Calculated properties

Compound & Space group & Case & Functional & Remark & Result \\
\hline
Si(100)-(2×1):Cl with Cl–Si–Si–Cl dimers & - & C atom (in C6H10; bonded to 2 C, and to Cl of the surface) of reacted 3-hexyne (turned into C6H10Cl (with Cl from the slab, on Si)), adsorbed at an areal density of 0.85/nm² & PBEsol ΔSCF on r2SCAN+rVV10 geometries & other products may be lower & C 1s binding energy (referenced to the vacuum level of the adsorbate-free surface, calibrated to one measured line) 290.74 eV \\
(2×2) phase of fcc-site O on Ir(111) at 1/4 ML coverage & - & C atom (bonded to O and Ir of the surface) of reacted CF (split into CO (with O from the slab, on Ir) and F (on Ir)), adsorbed at an areal density of 0.98/nm² & RPBE ΔSCF on r2SCAN+rVV10 geometries & not checked against measurements; other products may be lower & C 1s BE shift from C with 4 bonded H neighbors in CH$_4$ vapor (WF of the adsorbate-free surface added) 0.47 eV \\
O(2×2)/Ru(0001) surface with hcp-site O at 1/4 ML coverage & - & C atom (bonded to 2 H and 2 C) of intact adsorbed Si(nPr)Cl3, adsorbed at an areal density of 0.99/nm² & PBEsol ΔSCF on r2SCAN+rVV10 geometries & its lab check passed, but had no case like this; at best metastable, as a reacted form is lower & BE(C 1s) relative to the Fermi edge with single-line experimental calibration 284.86 eV \\
Si(nPr)(OMe)3 adsorbed on bare β-Mo2N(001) & - & associative (non-dissociative) adsorption at 0.69 nm⁻² & r2SCAN+rVV10 & the surface is metastable, as it has a lower form & surface deformation energy 0.33 eV; E$_{def}$(adsorbate) 3.76 eV; adsorbate-slab interaction energy, excluding deformation energies -6.60 eV; nonlocal correlation contribution to the adsorption energy (dispersion) -1.00 eV \\
adsorbed tantalum cluster of 5 atoms on single-layer MoS$_2$ & - & no reaction with the surface & r2SCAN+rVV10 & this method missed its lab check; rests on an intact structure that is metastable against reacting with the surface & energy of the heaped or upright form less the flat-lying form -1.25 eV \\
elementary step Sc(CH$_3$)Cl$_2$* + H* → ScCl$_2$* + CH$_4$* on Al/Sc-terminated Al$_3$Sc(111) & - & - & rev-vdW-DF2 & the saddle is only one stage's, and another may be higher; DFT didn't follow the whole path & Sc-C bond length in the transition state (breaking bond) 2.29 angstrom; forming C-H bond distance at the TS 1.65 angstrom; TS imaginary mode frequency with a frozen slab (absolute value) 933 cm^-1; Bader charge on the adsorbate in the transition state (net) -0.78 e; ΔE$_{ZPE}$‡ for the forward reaction -0.01 eV \\
FE BaTiO$_3$ (tetragonal, P4mm, (001) orientation) between the Rh-terminated faces of two RhAl(001) electrodes shorted together & - & 17-cation-layer film, TiO$_2$ termination, CsCl-structured RhAl strained to the film lattice, abrupt monodomain model & PBEsol with a finer k-mesh on r2SCAN+rVV10 geometries & the same calculation in HSE06 missed its lab check; the electrode is strained by up to 5.7%; carriers spilled into the film in r2SCAN+rVV10, so barriers and fields reflect a pinned band edge, not the interface & electron Schottky barrier height with polarization pointing away from the interface 0.21 eV; electron SBH at the interface on the head side of the polarization vector -0.20 eV; φ$_{Bp}$ at the interface where P points from the electrode into the film 1.61 eV; depth of the valence-band maximum below the electrode Fermi level (P toward the interface) 2.01 eV \\
macedonite (PbTiO$_3$) & - & W interstitial defect & r2SCAN with HSE06 band edges & a lower state may be missing; an unsure finite-size correction; the guest may have taken a host atom's site; such peaks were too low in GaN & luminescence band maximum for radiative capture of a hole by the defect with charge +5 0.85 eV \\
monoclinic ZrO$_2$ & P2$_1$/c, monoclinic & Zr-site Zn, defect charge of -2 & r2SCAN & - & Zn self-force constant along the softest principal axis 4.6 eV/Å²; middle eigenvalue of the on-site force-constant matrix of Zn 6.9 eV/Å²; Zn self-force constant along the stiffest principal axis 8.9 eV/Å² \\
InFI + F channel of gas-phase InF$_2$I dissociation & - & - & ωB97M-V//ωB97X-D3(BJ) & not checked against measurements & dissociation energy at 0 K 4.42 eV \\
zinc-blende GaAs & F$\bar{4}$3m, cubic & Ga monovacancy, lowest-energy configuration for each charge state & r2SCAN & - & relaxation volume ΔV$_{rel}$ of the -2 charge state, Fermi energy at the valence band edge -13.9 Å3; V$_{rel}$ (q = -2, E$_F$ = CBM) -49.3 Å3; biaxial strain coefficient of the formation energy ((001) plane, tensile strain positive) in charge state -2, Fermi energy at the valence-band maximum 72 meV/%; dE_f/dε for uniaxial stress ∥ [110] (ε > 0 in tension, q = -2, E$_F$ = E$_{VBM}$, min. over orientations) 14 meV/%; upper limit over orientations of the formation energy vs. tensile strain slope, uniaxial stress along [110], charge -2, Fermi energy at the valence band edge 56 meV/% \\
first transition state in the aqueous oxidation of the Si-H bond of Si(GeH3)2(OH)-H (a cluster model of SiGe) by peracetic acid & - & 3 further explicit waters, etchant at 1 mol/L, multistep oxidation; at this point: Si-O forms and 2 H transfers & ωB97M-V/SMD//B3LYP-D4 & - & Wiberg bond index of the Si–H bond to the leaving group 0.88; charge of the central Si in Knizia's intrinsic atomic orbital scheme 0.78 e; q$_{IAO}$(leaving H) -0.17 e; Wiberg bond index of the forming Si–O bond 0.35 \\
gas-phase oxidative addition IrCp + SiH2Cl2 → Ir(SiH2Cl)CpCl & - & - & ωB97X-D3(BJ) & - & Hirshfeld partial charge on Ir in the reaction product 0.12 e \\
gaseous SnMe2Cl2 & - & name: dichlorodimethyltin & binary-encounter-Bethe (BEB) theory on Hartree-Fock orbitals with an ωB97M-V threshold & not checked against measurements & electron-impact total ionization cross section (TICS) at 100 eV 14.7 Å²; electron-impact total ionization cross section (TICS) at 200 eV 11.3 Å²; electron-impact total ionization cross section (TICS) at 500 eV 6.47 Å²; electron-impact total ionization cross section (TICS) at 1000 eV 3.88 Å² \\
non-crystalline In–Ga–Zn oxide with [In]:[Ga]:[Zn] = 2:1:1 & - & In atom (bonded to 6 O; 2.65 Å from the defect) at an O vacancy (charge +2; the missing O was bonded to 2 In and 2 Zn; nearest metals Zn at 2.2 Å, Zn at 2.4 Å, In at 2.5 Å, In at 2.7 Å and Ga at 2.9 Å) & r2SCAN & not checked against measurements; a learned potential made the glass; includes a lasting rearrangement of the glass; without the cell's charged background, about 0.2 eV higher per unit of positive charge; with the core hole its sign may differ & initial-state In 1s core-level binding energy shift relative to the In average in the defect-free film -0.17 eV; initial-state In 1s core-level binding energy shift relative to the same atom in the defect-free structure 0.20 eV \\
gaseous In(iPr)2 & - & name: diisopropylindium & ωB97M-V//ωB97X-D3(BJ) & - & In 5p weight in the excess-electron MO of the relaxed anion 39 %; In 5s weight in the excess-electron MO of the relaxed anion 25 %; C 2p weight in the excess-electron MO of the relaxed anion 22 %; H 1s weight in the excess-electron MO of the relaxed anion 6 %; contribution from outside the free atoms' occupied shells to the extra electron's orbital in the optimised anion 5 %; rms radius of the added electron's orbital at the anion equilibrium geometry 2.3 angstrom \\
SnF$_4$ in its bulk form & I4/mmm & etch reaction SnF4(s) + 4 Hhfac(g) → Sn(hfac)4(g) + 4 HF(g) & HSE06-D3(BJ)//r2SCAN+rVV10 & only r2SCAN+rVV10 has a lab check's verdict & net reaction energy per atom removed 1.65 eV \\
amorphous In-Zn mixed oxide with a molar In-to-Zn ratio of 1:1 & - & Zn atom (bonded to 4 O; 3.13 Å from the defect) at an O vacancy holding one H (charge +1; as H on metal; the missing O was bonded to 4 In; nearest metals In at 2.1 Å, In at 2.2 Å, In at 2.8 Å, Zn at 3.2 Å and In at 3.2 Å) & LAK on r2SCAN geometries & such values missed their lab check; a learned potential made the glass; includes a lasting rearrangement of the glass & nuclear quadrupole coupling constant C_Q of ⁶⁷Zn 20.6 MHz \\
Si-N bond scission by aqueous HF in Si(NH$_2$)$_2$(OH)-NH$_2$ (a model cluster for Si3N4) & - & associative pathway, 3 additional explicit waters, etchant concentration 1 mol/L & DLPNO-CCSD(T)/CBS//B3LYP-D4 plus ωB97M-V/SMD solvation & this method missed its lab check; the change with temperature is unreliable; ωB97M-V's Si-N barriers are far below those from measured etch rates & log10 of the reaction rate per bond in 1/s from the Eyring equation at 80 °C with 1 M etchant 9.3 \\
solid V(NMe2)4 & - & molecular crystal in the P$\bar{1}$ structure, primitive cell of 4 formula units & r2SCAN-D4//rev-vdW-DF2 & the same calculation in rev-vdW-DF2 missed its lab check on differences between like compounds; melting and decomposition are ignored; this method overstates metal-organics' vapor pressures, on average over tenfold & log10 vapour pressure (Pa) at 0 °C 1.5; log10 vapour pressure (Pa) at 25 °C 2.8; log10 vapour pressure (Pa) at 50 °C 3.8; log10 vapour pressure (Pa) at 100 °C 5.5; temperature for a sublimation pressure of 1 Torr 285 K \\
clean GaN(10$\bar{1}$0) slab & - & C atom (in C6H18HfN3; bonded to 3 H and N; one of 6 alike) of the adsorbed product of the step Hf(NMe2)4 → Hf(NMe2)3* + NMe2*, adsorbed at an areal density of 1.01/nm² & HSE06 ΔSCF on r2SCAN+rVV10 geometries & its lab check passed, but had no case like this; the product may have lower forms & C 1s binding energy (referenced to the vacuum level of the adsorbate-free surface, calibrated to one measured line) 291.35 eV \\
3C-SiC & - & C-site F, +1 charge state, F displaced from the lattice site on relaxation, without phonon–carrier scattering & r2SCAN + T-matrix and Boltzmann transport & this method missed its lab check on dopants that give free carriers; the defect's scattering is probably a little low; may not be converged in the phonon mesh; its structure depends on the supercell's size & κ$_{lat}$(300 K) at a defect concentration of 1×10¹⁷ cm⁻³ 503 W m⁻¹ K⁻¹; phonon thermal conductivity at 300 K and a defect density of 1 × 10¹⁸ cm⁻³ 483 W m⁻¹ K⁻¹; phonon contribution to the thermal conductivity at 300 K with 1 × 10¹⁹ defects per cm³ 386 W m⁻¹ K⁻¹; lattice thermal conductivity at 300 K for a defect concentration of 1 × 10²⁰ cm⁻³ 211 W m⁻¹ K⁻¹ \\
isolated neutral Ar–Hg diatomic system & - & collision treated classically, repulsive wall only, lowest state found, as a function of relative translational energy & scalar-relativistic LDA & not checked against measurements & σ$_m$ at 100 eV 4.53 Å²; σ$_m$ at 300 eV 2.77 Å²; σ$_m$ at 1000 eV 1.51 Å²; σ$_m$ at 3000 eV 0.780 Å² \\
bare Mo(110) & - & reaction Ru(tmm)(CO)3 → C7H5O3Ru* + H* (by C-H scission; Ru(tmm)(CO)3 = tricarbonyl(trimethylenemethane)ruthenium) at a full inhibitor layer of butanal (bound by butanal → C4H7O* + ½ H2; 5.9 per nm²), less one molecule per cell,, 1.54 nm² cell, gas at 10 Pa & transition-state theory on optB88-vdW//r2SCAN+rVV10 & not checked against measurements; an unconfirmed saddle; the inhibitors move aside, over an unknown barrier; with estimated vibrations & log10(net TOF / s⁻¹) at 150 °C, without competing reactions -19.8; log10(net TOF / s⁻¹) at 250 °C, without competing reactions -16.6; log10(net TOF / s⁻¹) at 350 °C, without competing reactions -14.4 \\
clean AlN(000$\bar{1}$)-(2×2) surface with Al adatoms & - & reaction H2(g) → H* + H* (dissociative adsorption; H goes to the Al adatom and H to the N rest atom) at an adatom and the nearest rest atom (bare Al and bare N), surface supercell of 1.00 nm² & r2SCAN+rVV10 & - & Bader charge of the reacting N atom at the transition state -2.27 e; Bader charge of the reacting Al atom at the transition state 2.32 e \\
non-crystalline In–Ga–Zn oxide with [In]:[Ga]:[Zn] = 3:2:1 & - & O atom (bonded to 2 In, 1 Ga and 1 Zn; 3.28 Å from the defect) at an O vacancy (charge +2; the missing O was bonded to 2 In and 2 Ga; nearest metals In at 2.2 Å, Ga at 2.2 Å, Ga at 2.3 Å, In at 2.4 Å and In at 3.0 Å) & r2SCAN & not checked against measurements; a learned potential made the glass; includes a lasting rearrangement of the glass; without the cell's charged background, about 0.2 eV higher per unit of positive charge; with the core hole its sign may differ & initial-state O 1s core-level binding energy shift relative to the O average in the defect-free film 0.26 eV; initial-state O 1s core-level binding energy shift relative to the same atom in the defect-free structure -0.14 eV \\
(101) surface of α-cristobalite SiO$_2$ with 4.9 Si–H bonds per nm² & - & reaction MoOCl4 → MoOCl4* (with its Mo=O added across a bond of the surface's Si, which opens), supercell area of 1.63 nm² & optB88-vdW//r2SCAN+rVV10 & r2SCAN+rVV10 missed its lab check on barriers & surface reaction barrier starting from the adsorbed state 1.50 eV; E$_{TS}$ relative to the separated reactants 0.88 eV \\
bare TiN(100) & - & reaction [C4H10N]* + Ru(tmm)(CO)3 → [C4H10N]Ru(tmm)(CO)2* + CO (Ru(tmm)(CO)3 = tricarbonyl(trimethylenemethane)ruthenium) at a full inhibitor layer of butylamine (bound by BuNH2 → C4H10N* + ½ H2; 5.6 per nm²), less one molecule per cell,, 1.78 nm² cell, gas at 10 Pa & transition-state theory on optB88-vdW//r2SCAN+rVV10 & not checked against measurements; a higher saddle may lie on the way; a spectator ligand has slipped on or left its metal; an unconfirmed saddle; with estimated vibrations & common logarithm of the rate coefficient for the reverse process (per second) at 250 °C 10.0; log10 of the reaction probability at 250 °C -21.8 \\
Ta on the Ru site at the Σ3 (112)[1$\bar{1}$0] symmetric tilt grain boundary of CsCl-type RuAl & - & boundary loaded with 2.29 solute atoms per nm² & PBEsol + Landauer transport & the same calculation in r2SCAN missed its lab check on pure metals' clean boundaries; the solute changed the boundary's structure; may not be converged & excess specific resistance relative to the clean boundary 0.438 fΩ m²; ASR (area-specific resistance) 1.06 fΩ m²; mean electron reflection probability 59.2 %; Landauer conductance per unit cross-sectional area 0.5584 ×10¹⁵ S/m² \\
an isolated pair of neutral Mn and In atoms & - & lowest electronic state found, head-on collision, by centre-of-mass energy & scalar-relativistic CCSD(T) & not checked against measurements; less sure, as one determinant describes the pair poorly & closest-approach distance at 30 eV 1.409 angstrom \\
isolated neutral Cl–Ni diatomic system & - & lowest electronic state found, interaction energy divided by the bare nuclear Coulomb repulsion & scalar-relativistic r2SCAN & not checked against measurements & screening function φ(1.8 Å) -0.000855 \\
2H-MoSe2 (P63/mmc) with Ta on 12.5% of the Mo sites (2.0×10²¹ cm⁻³) & - & bulk layered crystal, periodic array of neutral dopants, at the undoped r2SCAN+rVV10 lattice, no spin-orbit coupling & TASK on r2SCAN+rVV10 geometries & not checked against measurements & doping-induced energy shift of the lowest VBM sublevel, minority spin -0.686 eV; spectral weight of the lowest-lying minority-spin level derived from the valence-band edge 8 %; doping-induced valence-band-edge shift ΔE$_v$ for the second-lowest split component (minority spin) 0.225 eV; VBM spectral weight in the second lowest of its split levels (minority spin) 89 % \\